Calculated properties

PbSnSTe in P21/m, (010) surface, 4.3 Å film by LDA => ionization energy 4.95 eV
ScIn$_{4}$AlN$_{6}$ (scandium indium aluminum nitride) in C2, neutral antisite Al on the In sublattice (site 4 of 4), 36-atom supercell, referenced to the pure elements by PBEsol => E$_{form}$ -2.64 eV
(110)-oriented rock-salt neodymium nitride surface, film thickness 8.8 Å by PBEsol => surface energy 1.42 J/m²
titanium digermanide in P6$_{2}$22 by PBEsol => mean density of states in a window of roughly ±0.2 eV centred on E$_{F}$ 0.458 states/eV per atom
MgCuP (magnesium copper phosphide) in P6$_{3}$mc, (11$\bar{2}$0)-oriented surface, film thickness 7.9 Å by vdW-DF2 => ionization energy 4.67 eV
Hf$_{3}$Ti$_{5}$Si$_{8}$ (hafnium titanium silicide) in Pm by PBEsol => mean density of states in a window of roughly ±0.4 eV centred on E$_{F}$ 0.367 states/eV per atom
HgZn$_{4}$Te$_{5}$ (mercury zinc telluride) in Imm2, (100)-oriented surface, film thickness 8.7 Å by HSE06 => theoretical electronic band gap 2.28 eV
LaAgZn2 in Fm-3m, neutral Zn vacancy, 32-atom cell by vdW-DF3-opt2 => mean density of states in a window of roughly ±0.4 eV centred on E$_{F}$ 0.536 states/eV per atom
MgRhCu2 in P4/mmm, neutral Mg vacancy, 32-atom cell, from the pure elements by r2SCAN+SOC (remark: doubtful: it includes the strain energy of another functional's geometry) => E$_{form}$ 2.69 eV
Li3NdBi2 in P-3m1 by PBEsol => E$_{form}$ -0.72 eV/atom
Y-Cu-Pd-Au compound Y$_{9}$Cu$_{2}$Pd$_{22}$Au$_{3}$ in P1, dopants on mutually distant sites by HSE06 => mean density of states in a window of roughly ±0.4 eV centred on E$_{F}$ 0.290 states/eV per atom
Hf$_{2}$Te (hafnium telluride), (100)-oriented slab, t ≈ 8 Å, outermost Hf atoms replaced with Ti by r2SCAN => mean density of states in a window of roughly ±0.2 eV centred on E$_{F}$ 0.752 states/eV per atom, spin polarization near the Fermi level 5.98 %, maximum atom-resolved spin moment 1.146 μ_B
W3MoGe4Si4 in P4mm, neutral Mo vacancy, 48-atom cell by PBEsol => mean density of states in a window of roughly ±0.4 eV centred on E$_{F}$ 0.218 states/eV per atom
Zr-Ni-Cu compound Zr$_{4}$NiCu in I422, Hf substitutional on Zr, 1-in-16 replacement by HSE06 (remark: doubtful: the cells may differ in a second way, such as a distortion that only some of them made, so their differences needn't come from the stated change) => mean density of states in a window of roughly ±0.4 eV centred on E$_{F}$ 0.784 states/eV per atom
(100)-oriented Cd$_{2}$S$_{4}$SeZn$_{3}$ surface in Imm2, film thickness 3.9 Å by HISS => theoretical electronic band gap 3.73 eV
Ta2NbMo8 in C2/m, (100) surface, 7.8 Å film by r2SCAN => work function Φ 4.08 eV
(110)-oriented bismuth niobate surface in Cmc2$_{1}$, film thickness 11.3 Å by PBEsol => surface energy 0.51 J/m²
Ge$_{4}$HgPbSe$_{4}$Te$_{2}$ in Cm by LDA (remark: doubtful: it includes the strain energy of another functional's geometry) => E$_{form}$ -0.20 eV/atom
Ca$_{2}$O$_{6}$SiSn in C2/m by HSE06 (remark: doubtful: the cell and its end members may not have kept one structure) => formation energy referenced to the Cmcm phases of CaSnO$_{3}$ and CaSiO$_{3}$ 48.10 meV/atom
(110)-oriented AlAsGaN surface in P222$_{1}$, film thickness 10.7 Å by HSEsol (remark: doubtful: this k-mesh is coarse for a metal) => electron affinity 4.52 eV
LaAuS2 in Pbcm, neutral La vacancy, 32-atom cell, from the pure elements by r2SCAN => E$_{form}$ 8.54 eV
Ti-Nb compound Ti$_{4}$Nb$_{3}$ in I4/mmm, (110)-oriented surface, film thickness 9.2 Å by PBEsol => surface energy 2.07 J/m²
Ni-In compound Ni$_{3}$In$_{4}$ in C2/m, (110)-oriented surface, film thickness 3.9 Å by HSE06 => work function Φ 3.67 eV
Ba$_{4}$As (barium arsenide) in R$\bar{3}$m, Sr substitutional on Ba (12-fold site), 1-in-28 replacement by HSE06 => substitution energy E$_{sub}$ -0.06 eV
Mo3VSeTe7 in P3m1, S substituting for Te (site 6 of 7), 1 in 21 by BEEF-vdW => total spin moment per cell 2.945 μ_B, maximum atom-resolved spin moment 1.020 μ_B
V$_{4}$Ni$_{2}$P$_{3}$ (vanadium nickel phosphide), (010)-oriented slab, ~10 Å thick ({10-10} of the parent hexagonal lattice) by r2SCAN => mean density of states in a window of roughly ±0.2 eV centred on E$_{F}$ 0.783 states/eV per atom
Ga3AlPSb3, (11-20) film, about 8 Å thick (on the ordered crystal's own axes) by PBEsol => theoretical direct gap E$_{g}$,dir 1.191 eV
CaRuCuSi$_{2}$ (calcium ruthenium copper silicide) in I$\bar{4}$m2, (100)-oriented surface, film thickness 6.0 Å by r2SCAN+SOC => theoretical electronic band gap 0.00 eV
Ag$_{4}$SnSb (silver tin antimonide) in P4/mmm by vdW-DF-cx (remark: doubtful: it includes the strain energy of another functional's geometry) => E$_{form}$ 0.05 eV/atom
Mg$_{8}$LaSb$_{6}$ (magnesium lanthanum antimonide) in R$\bar{3}$, (11$\bar{2}$0)-oriented surface, film thickness 8.1 Å by r2SCAN => surface energy 0.73 J/m²
Fe$_{4}$RuSi$_{7}$ (iron ruthenium silicide) in I4/mmm, intermediate pair by r2SCAN => shortest Ru–Ru distance 3.295 Å
MnAgIn2Se2S2 in Fmm2 by v2-sregTM => net spin moment 0.55 μB/atom